Simulation summary

When an individual P atom on the (100) surface of Pt is calculated with r2SCAN+rVV10, the shortest distance to an Pt atom at the most stable adsorption site is 2.30 Å, the perpendicular height over the clean surface's highest atom, in the most favorable site is 1.23 Å, the net atomic charge from Bader analysis at the most stable site is 0.42 e and the absolute Hirshfeld spin moment of the adatom at its most stable site is 0.00 μB.